First-principles data

Within HSE06 on r²SCAN geometries, an O atom (bonded to 3 In and 2 Zn at 2.18 to 2.35 Å) in indium zinc oxide (amorphous, 2 In per 1 Zn) (defect-free, quenched sample 5) (remark: such values missed their lab check; a learned potential made the glass) is found to have a quadrupole coupling C_Q of ¹⁷O of 2.41 MHz.
An O atom (bonded to 3 In and 1 Ga at 1.88 to 2.28 Å) in indium gallium oxide (amorphous, 1 In per 1 Ga) (defect-free, quenched sample 5) was studied in HSE06 on r²SCAN geometries (remark: such values missed their lab check; a learned potential made the glass; the sign means little, as η is near 1), where its quadrupole coupling C_Q of ¹⁷O equals 3.00 MHz.
Within LAK on r²SCAN geometries, an O atom (bonded to 3 In; 1.63 Å from the defect) at an O vacancy (charge +2; the missing O was bonded to 3 In; nearest metals In at 2.2 Å, In at 2.3 Å, In at 2.4 Å, In at 3.1 Å and In at 3.2 Å) in amorphous In2O3 (remark: such values missed their lab check; a learned potential made the glass) is found to have a quadrupole coupling C_Q of ¹⁷O of 3.59 MHz.
Within HSE06 on r²SCAN geometries, an O atom (bonded to 1 In and 3 Zn; 3.46 Å from the defect) at an O vacancy with one H 2.3 Å away (charge -1; as H on metal; the missing O was bonded to 1 Ga and 3 Zn; the metals nearest to the vacant site are Ga at 1.5 Å, Zn at 1.7 Å, Zn at 1.7 Å, Zn at 2.6 Å and In at 3.4 Å) in amorphous In-Ga-Zn-O (In:Ga:Zn = 1:3:6) (remark: such values missed their lab check; a learned potential made the glass; metals trap two of the electrons, and in HSE06 such forms are almost never as stable as charge +1) is found to have a quadrupole coupling C_Q of ¹⁷O of -2.14 MHz.
Within r2SCAN, an O atom (bonded to 2 Ga and 1 Zn; 2.62 Å from the defect) at an O vacancy with one H 3.5 Å away (charge -1; as H on metal; the missing O was bonded to 1 Ga and 3 Zn; the metals nearest to the vacant site are Zn at 1.5 Å, Ga at 1.7 Å, Zn at 2.0 Å, In at 3.3 Å and Ga at 3.5 Å) in amorphous In-Ga-Zn oxide (In:Ga:Zn = 3:2:1) (remark: such values missed their lab check; a learned potential made the glass; metals trap two of the electrons, and in HSE06 such forms are almost never as stable as charge +1) is found to have a quadrupole coupling C_Q of ¹⁷O of 4.73 MHz and a field-gradient asymmetry η of 0.83.
An O atom (bonded to 1 In and 3 Zn; 2.96 Å from the defect) at an O vacancy (charge 0; the missing O was bonded to 2 In and 2 Zn; nearest metals In at 1.6 Å, In at 1.9 Å, Zn at 2.3 Å, Zn at 2.7 Å and Zn at 2.9 Å) in amorphous In-Ga-Zn-O (In:Ga:Zn = 5:1:6) was studied in r2SCAN (remark: such values missed their lab check; a learned potential made the glass), where its quadrupole coupling C_Q of ¹⁷O equals -1.75 MHz and its field-gradient asymmetry η equals 0.68.
Within HSE06 on r²SCAN geometries, an O atom (bonded to 2 In and 1 Ga; 3.84 Å from the defect) at interstitial H (charge -1; as H on metal; nearest metals In at 1.7 Å, In at 3.0 Å, Ga at 3.1 Å, Ga at 3.3 Å and Ga at 3.6 Å) in amorphous In-Ga-Zn-O (In:Ga:Zn = 2:3:1) (remark: such values missed their lab check; a learned potential made the glass; usually not the lowest form at this charge) is found to have a quadrupole coupling C_Q of ¹⁷O of 5.03 MHz.
Within r2SCAN, an O atom (bonded to 3 In; 3.54 Å from the defect) at an O vacancy holding one H (charge +1; as H on metal; the missing O was bonded to 3 In and 1 Ga; nearest metals In at 2.1 Å, Ga at 2.2 Å, In at 2.2 Å, In at 2.5 Å and In at 3.4 Å) in indium gallium oxide (amorphous, 3 In per 1 Ga) (remark: such values missed their lab check; a learned potential made the glass) is found to have a quadrupole coupling C_Q of ¹⁷O of 4.23 MHz and a field-gradient asymmetry η of 0.44.